Computed values

At the HSE06 on r2SCAN geometries level, a Ga atom (neighbours O at 1.84, 1.85, 1.87 and 1.93 Å; nearest metal Ga at 2.72 Å; 4.49 Å from the defect) at an O vacancy (charge +1; the missing O was bonded to 1 In and 2 Ga; nearest metals Ga at 2.2 Å, In at 2.3 Å, Ga at 2.9 Å, In at 2.9 Å and Zn at 3.6 Å) in InGaZnO4 in the amorphous state (remark: a learned potential made the glass; this form is never the stable one in HSE06) shows a s-projected atomic spin population (PAW sphere) of 0.003 electrons, a spin-up minus spin-down p occupancy of the atom's PAW sphere of 0.004 electrons and a d contribution to the atomic spin moment inside the PAW sphere of 0.001 electrons.